r2SCAN+rVV10 run on PtSeS (P3m1) finished: number of 5d electrons per platinum atom in filled states = 8.3, occupied Pt 5d band centre relative to the VBM = -4.54 eV, number of 4p electrons per selenium atom in filled states = 4.2, occupied Se 4p band centre relative to the VBM = -4.04 eV, number of 3p electrons per sulfur atom in filled states = 4.4, occupied S 3p band centre relative to the VBM = -4.00 eV